First-principles data

crystal, case, functional, remark, result
ferroelectric o-phase (Pca21) Hf₀.₅Zr₀.₅O₂ (001) layer between two grounded Ta-terminated TaN (111) contacts, "ordered alloy slab spanning 8 cation planes, NaCl-structure TaN constrained to the film's in-plane lattice, one domain, abrupt interfaces, 1/2 extra hydrogen per outermost cation at the top interface, P referenced to cubic fluorite and pointing away from that interface", LDA on r2SCAN+rVV10 geometries, the same calculation in HSE06 missed its lab check, electron barrier height for polarization directed away from the interface 0.71 eV; electron injection barrier at the electrode to which the polarization points 1.54 eV; p-type SBH (polarization away from the interface) 3.30 eV; Schottky barrier for holes Φ_Bp (P toward the contact) 2.47 eV
"capacitor at V = 0 (film: wurtzite Ga₀.₆₇Sc₀.₃₃N (0001), both electrodes: RhAl (001) with Rh termination)", "8 cation layers thick, ordered alloy with zigzag minority-cation chains, CsCl-type RhAl strained to match the film, abrupt interfaces, single domain", PBEsol with a finer k-mesh on r2SCAN+rVV10 geometries, the same calculation in HSE06 missed its lab check, electron barrier height for polarization directed away from the interface 1.93 eV; electron injection barrier at the electrode to which the polarization points 1.49 eV; p-type SBH (polarization away from the interface) 1.09 eV; Schottky barrier for holes Φ_Bp (P toward the contact) 1.53 eV
shorted MFM stack of WSi₂(110)/o-ZrO₂(001) (Pca21)/WSi₂(110), "8 cation planes thick, tetragonal WSi2 strained to fit the film, abrupt single-domain model, polarization counted from cubic fluorite", LDA on r2SCAN+rVV10 geometries, the same calculation in HSE06 missed its lab check; the electrode is strained by up to 7.2%, electron barrier height for polarization directed away from the interface 0.95 eV; electron injection barrier at the electrode to which the polarization points 1.95 eV; Schottky barrier for holes Φ_Bp (P toward the contact) 1.87 eV
(001)-oriented polar orthorhombic ZrO₂ (space group Pca2_1) between short-circuited (110)-oriented tungsten electrodes, "8 cation planes thick, bcc W strained to fit the film, abrupt single-domain model, polarization counted from cubic fluorite, with 1/2 O added and 1/2 H added for each outermost cation at its top interface, polarized away from the top interface", TASK on r2SCAN+rVV10 geometries, the same calculation in HSE06 missed its lab check, electron barrier height for polarization directed away from the interface 1.78 eV; electron injection barrier at the electrode to which the polarization points 2.23 eV; p-type SBH (polarization away from the interface) 3.33 eV; Schottky barrier for holes Φ_Bp (P toward the contact) 2.88 eV
"capacitor at V = 0 (film: wurtzite AlN (0001), both electrodes: TiN (111) with Ti termination)", "8 cation planes thick, rock-salt TiN strained to fit the film, abrupt single-domain model, with 2/3 N added for each outermost cation at its top interface, polarized away from the top interface", PBEsol on r2SCAN+rVV10 geometries, the same calculation in HSE06 missed its lab check; an electrode reconstructed, electron barrier height for polarization directed away from the interface 2.68 eV; electron injection barrier at the electrode to which the polarization points 2.11 eV; p-type SBH (polarization away from the interface) 1.52 eV; Schottky barrier for holes Φ_Bp (P toward the contact) 2.09 eV
"short-circuited metal-insulator-metal stack (metal: Pd(110), insulator: wurtzite Al₀.₆₇Sc₀.₃₃N(0001))", "8 cation layers, ordered zigzag chains of the minority cation, mismatch taken up by straining the fcc Pd, abrupt interfaces, no domain walls", r2SCAN+rVV10, the same calculation in HSE06 missed its lab check; the electrode is strained by up to 5.6%; an electrode reconstructed, electron barrier height for polarization directed away from the interface 2.20 eV; electron injection barrier at the electrode to which the polarization points 1.43 eV; p-type SBH (polarization away from the interface) 0.83 eV; Schottky barrier for holes Φ_Bp (P toward the contact) 1.61 eV
a shorted capacitor of polar (Pca21) Hf0.5Zr0.5O2 (001) between Ti-ended TiN(111) electrodes, "8 cation planes thick, ordered alloy, rock-salt TiN strained to fit the film, abrupt single-domain model, polarization counted from cubic fluorite, with Nb in place of the metal of the electrode's first plane at its top interface, polarized toward the top interface", RPBE on r2SCAN+rVV10 geometries, the same calculation in HSE06 missed its lab check, electron barrier height for polarization directed away from the interface 0.88 eV; electron injection barrier at the electrode to which the polarization points 1.67 eV; p-type SBH (polarization away from the interface) 3.29 eV; Schottky barrier for holes Φ_Bp (P toward the contact) 2.50 eV
a shorted capacitor of wurtzite Al0.67Sc0.33N (0001) between Mo(110) electrodes, "8 cation planes thick, ordered alloy with zigzag chains of the rarer cation, bcc Mo strained to fit the film, abrupt single-domain model, with Ru in place of the metal of the electrode's first plane at its top interface, polarized away from the top interface", RPBE on r2SCAN+rVV10 geometries, the same calculation in HSE06 missed its lab check; an electrode reconstructed, electron barrier height for polarization directed away from the interface 1.40 eV; electron injection barrier at the electrode to which the polarization points 1.20 eV; p-type SBH (polarization away from the interface) 1.52 eV; Schottky barrier for holes Φ_Bp (P toward the contact) 1.71 eV
a shorted capacitor of tetragonal (P4mm) BaTiO3 (001) on SrO-ended SrRuO3(001) and under Au(001), "17 cation planes thick, ending in TiO2, cubic perovskite SrRuO3 and fcc Au strained to fit the film, abrupt single-domain model, polarized away from the top interface, reached by spontaneous reversal from the opposite polarity", spin-polarized r2SCAN+rVV10 on geometries relaxed without spin, "the same calculation in HSE06 missed its lab check; sensitive to the k-mesh; a band edge is near the Fermi level in r2SCAN+rVV10, so carriers may spill into the film", electron barrier height for polarization directed away from the interface 0.15 eV; electron injection barrier at the electrode to which the polarization points 0.12 eV; p-type SBH (polarization away from the interface) 2.07 eV; Schottky barrier for holes Φ_Bp (P toward the contact) 2.11 eV
a shorted capacitor of wurtzite Zn0.67Mg0.33O (0001) between Zr-ended ZrB2(0001) electrodes, "8 cation planes thick, ordered alloy with zigzag chains of the rarer cation, AlB2-type ZrB2 strained to fit the film, single domain", r2SCAN+rVV10, "the same calculation in HSE06 missed its lab check; an interface reacted; sensitive to the k-mesh; carriers spilled into the film in r2SCAN+rVV10, so barriers and fields reflect a pinned band edge, not the interface", electron barrier height for polarization directed away from the interface -0.84 eV; electron injection barrier at the electrode to which the polarization points 0.14 eV; p-type SBH (polarization away from the interface) 2.96 eV; Schottky barrier for holes Φ_Bp (P toward the contact) 1.98 eV
shorted MFM stack of RuAl(110)/o-Hf₀.₅Zr₀.₅O₂(001) (Pca21)/RuAl(110), "8 cation planes thick, ordered alloy, CsCl-type RuAl strained to fit the film, abrupt single-domain model, polarization counted from cubic fluorite, with 1/2 O removed and 1/2 N added for each outermost cation at its top interface, polarized toward the top interface", LDA on r2SCAN+rVV10 geometries, the same calculation in HSE06 missed its lab check, electron barrier height for polarization directed away from the interface 1.32 eV; electron injection barrier at the electrode to which the polarization points 1.36 eV; p-type SBH (polarization away from the interface) 2.67 eV; Schottky barrier for holes Φ_Bp (P toward the contact) 2.63 eV
(001)-oriented polar orthorhombic ZrO₂ (space group Pca2_1) between short-circuited (110)-oriented tantalum electrodes, "8 cation layers thick, bcc Ta strained to match the film, single domain with abrupt interfaces, polarization relative to cubic fluorite", PBEsol on r2SCAN+rVV10 geometries, the same calculation in HSE06 missed its lab check, electron barrier height for polarization directed away from the interface 0.78 eV; electron injection barrier at the electrode to which the polarization points 1.21 eV
"short-circuited metal-insulator-metal stack (metal: Pt(111), insulator: wurtzite Al₀.₆₇Sc₀.₃₃N(0001))", "8 cation planes, ordered alloy with zigzag chains of the minority cation, fcc Pt strained to the film, abrupt single-domain model, first metal plane of the top electrode replaced by Ta, polarization pointing away from the top interface", TASK on r2SCAN+rVV10 geometries, the same calculation in HSE06 missed its lab check; an electrode reconstructed, electron barrier height for polarization directed away from the interface 1.11 eV; electron injection barrier at the electrode to which the polarization points 2.76 eV; p-type SBH (polarization away from the interface) 2.94 eV; Schottky barrier for holes Φ_Bp (P toward the contact) 1.29 eV
"short-circuited metal-insulator-metal stack (metal: Pt(111), insulator: wurtzite AlN(0001))", "8 cation planes thick, fcc Pt strained to fit the film, abrupt single-domain model, with 1 N removed and 1 O added for each outermost cation at its top interface, polarized away from the top interface", HSE06 band edges on the r2SCAN+rVV10 line-up, this method missed its lab check; an electrode reconstructed, electron barrier height for polarization directed away from the interface 2.87 eV; electron injection barrier at the electrode to which the polarization points 3.57 eV; p-type SBH (polarization away from the interface) 2.82 eV; Schottky barrier for holes Φ_Bp (P toward the contact) 2.12 eV
ferroelectric o-phase (Pca21) Hf₀.₅Zr₀.₅O₂ (001) layer between two grounded N-terminated WN (0001) contacts, "8 cation layers thick, ordered alloy, NiAs-type WN strained to match the film, abrupt interfaces, single domain, polarization relative to cubic fluorite", PBEsol on r2SCAN+rVV10 geometries, the same calculation in HSE06 missed its lab check; the electrode is strained by up to 7.2%; the relaxation didn't fully converge; an electrode reconstructed, electron barrier height for polarization directed away from the interface 0.97 eV; electron injection barrier at the electrode to which the polarization points 2.78 eV; Schottky barrier for holes Φ_Bp (P toward the contact) 1.30 eV
"capacitor at V = 0 (film: wurtzite Al₀.₆₇Sc₀.₃₃N (0001), both electrodes: TiN (111) with Ti termination)", "thickness 8 cation planes, minority-cation zigzag chains, B1 TiN at the film's in-plane lattice, abrupt single-domain model, top electrode's interfacial metal atoms all swapped for W, P pointing up, toward the top interface", HSE06 band edges on the r2SCAN+rVV10 line-up, this method missed its lab check; the electrode is strained by up to 5.6%; an electrode reconstructed, electron barrier height for polarization directed away from the interface 1.03 eV; electron injection barrier at the electrode to which the polarization points 1.79 eV; p-type SBH (polarization away from the interface) 3.24 eV; Schottky barrier for holes Φ_Bp (P toward the contact) 2.48 eV
(001)-oriented polar orthorhombic HfO₂ (space group Pca2_1) between short-circuited (110)-oriented tungsten electrodes, "8 cation planes thick, bcc W strained to fit the film, abrupt single-domain model, polarization counted from cubic fluorite, with 1/2 O added and 1/2 H added for each outermost cation at its top interface, polarized toward the top interface", HSE06 band edges on the r2SCAN+rVV10 line-up, this method missed its lab check, electron barrier height for polarization directed away from the interface 2.23 eV; electron injection barrier at the electrode to which the polarization points 2.50 eV; p-type SBH (polarization away from the interface) 3.90 eV; Schottky barrier for holes Φ_Bp (P toward the contact) 3.64 eV
(001)-oriented polar orthorhombic Hf₀.₅Zr₀.₅O₂ (space group Pca2_1) between short-circuited (110)-oriented tungsten electrodes, "8 cation planes thick, ordered alloy, bcc W strained to fit the film, abrupt single-domain model, polarization counted from cubic fluorite, with Hf in place of all the outermost cations at its top interface, polarized toward the top interface", PBEsol on r2SCAN+rVV10 geometries, the same calculation in HSE06 missed its lab check, electron barrier height for polarization directed away from the interface 1.28 eV; electron injection barrier at the electrode to which the polarization points 1.69 eV; p-type SBH (polarization away from the interface) 2.77 eV; Schottky barrier for holes Φ_Bp (P toward the contact) 2.36 eV
shorted capacitor of polar (Pca21) Hf0.5Zr0.5O2 (001) on Ti-ended TiN(111) and under Ta-ended TaN(111), "8 cation planes thick, ordered alloy, rock-salt TiN and rock-salt TaN strained to fit the film, abrupt single-domain model, polarization counted from cubic fluorite, polarized toward the top interface", HSE06 band edges on the r2SCAN+rVV10 line-up, this method missed its lab check, electron barrier height for polarization directed away from the interface 1.44 eV; electron injection barrier at the electrode to which the polarization points 2.22 eV; p-type SBH (polarization away from the interface) 4.34 eV; Schottky barrier for holes Φ_Bp (P toward the contact) 3.56 eV
shorted metal-insulator-metal capacitor with WSi₂(110) electrodes and a wurtzite Al₀.₈₆B₀.₁₄N(0001) dielectric, "8 cation planes thick, ordered alloy with zigzag chains of the rarer cation, tetragonal WSi2 strained to fit the film, single domain", PBEsol with a finer k-mesh on r2SCAN+rVV10 geometries, the same calculation in HSE06 missed its lab check; an interface reacted, electron barrier height for polarization directed away from the interface 2.57 eV; electron injection barrier at the electrode to which the polarization points 2.10 eV; p-type SBH (polarization away from the interface) 1.81 eV; Schottky barrier for holes Φ_Bp (P toward the contact) 2.29 eV
"short-circuited metal-insulator-metal stack (metal: W(110), insulator: wurtzite Al₀.₆₇Sc₀.₃₃N(0001))", "8 cation planes thick, ordered alloy with zigzag chains of the rarer cation, bcc W strained to fit the film, abrupt single-domain model, with 1/3 N added for each outermost cation at its top interface, polarized away from the top interface", TASK on r2SCAN+rVV10 geometries, the same calculation in HSE06 missed its lab check, electron barrier height for polarization directed away from the interface 1.64 eV; electron injection barrier at the electrode to which the polarization points 1.87 eV; p-type SBH (polarization away from the interface) 2.32 eV; Schottky barrier for holes Φ_Bp (P toward the contact) 2.10 eV
shorted capacitor of polar (Pca21) Hf0.5Zr0.5O2 (001) on Ti-ended TiN(111) and under Au(111), "8 cation planes thick, ordered alloy, rock-salt TiN and fcc Au strained to fit the film, abrupt single-domain model, polarization counted from cubic fluorite, polarized away from the top interface", spin-polarized r2SCAN+rVV10 on geometries relaxed without spin, the same calculation in HSE06 missed its lab check; the film became distorted at an interface, electron barrier height for polarization directed away from the interface 2.34 eV; electron injection barrier at the electrode to which the polarization points 0.38 eV; p-type SBH (polarization away from the interface) 2.29 eV; Schottky barrier for holes Φ_Bp (P toward the contact) 4.24 eV
short-circuited VN(001)/PbTiO₃(001)/VN(001) heterostructure with PbTiO₃ in the tetragonal P4mm phase, "16 cation planes thick, ending in TiO2 below and PbO above, rock-salt VN strained to fit the film, abrupt single-domain model, polarized toward the top interface", PBEsol on r2SCAN+rVV10 geometries, "the same calculation in HSE06 missed its lab check; the electrode is strained by up to 5.3%; sensitive to spin; carriers spilled into the film in r2SCAN+rVV10, so barriers and fields reflect a pinned band edge, not the interface; electrons in the film probably pin an interface's barrier", electron barrier height for polarization directed away from the interface 0.02 eV; electron injection barrier at the electrode to which the polarization points -0.12 eV; p-type SBH (polarization away from the interface) 1.67 eV; Schottky barrier for holes Φ_Bp (P toward the contact) 1.82 eV
a shorted capacitor of tetragonal (P4mm) PbZr0.5Ti0.5O3 (001) between Ir(001) electrodes, "16 cation planes thick, ending in (Zr,Ti)O2 below and PbO above, ordered alloy, fcc Ir strained to fit the film, abrupt single-domain model, polarized away from the top interface", LDA on r2SCAN+rVV10 geometries, "the same calculation in HSE06 missed its lab check; a band edge is near the Fermi level in r2SCAN+rVV10, so carriers may spill into the film", electron barrier height for polarization directed away from the interface 1.21 eV; electron injection barrier at the electrode to which the polarization points 0.05 eV; p-type SBH (polarization away from the interface) 1.14 eV; Schottky barrier for holes Φ_Bp (P toward the contact) 2.30 eV